Formula & Space group & System & Method & Remark & Result \\
\hline
rock-salt InN & Fm-3m & +1.5% uniaxial strain along [001], other dimensions held & GGA-PBEsol & - & lowest optical phonon at the zone centre (negative if imaginary) 220.3 cm⁻¹ \\
W2CoNiSi2 & R-3m & - & GGA-PBEsol & - & lattice constant a 3.942 Å; lattice constant c 19.56 Å; density 10.25 g/cm³; mean distance to the nearest neighbour 2.407 Å \\
GeSiAs2Cl2 & C2 & - & GLLB-SC & - & mean electron mass 0.88 m_e \\
ZrTaTi2Si4 & Pmmm & - & GGA-PBEsol & - & density of states within about 0.2 eV of the Fermi level 0.533 states/eV per atom \\
rock-salt titanium carbide & - & +3% equibiaxial strain in (111) & PET-OMat-S (machine-learned potential) & without LO-TO splitting & top optical phonon 443 cm-1 \\
TiTa & Pm-3m & - & GGA-PBE & doubtful: it includes the strain energy of another functional's geometry & energy relative to the P-3m1 structure -35.34 meV/atom \\
PtAg3 & Pm-3m & +0.75% equibiaxial strain in (001) & r2SCAN meta-GGA & - & volume 16.7 Å³/atom \\
BaCaHf2O6 & P4/mmm & - & r2SCAN meta-GGA & doubtful & energy of formation -3.67 eV/atom \\